Computed values

At the RPA@r²SCAN level, VSi in Fm-3m shows a formation energy from the elements of 0.08 eV atom⁻¹. According to PBEsol, CaIrCoSi$_2$ in C2 has a formation energy from the elements of -0.81 eV atom⁻¹.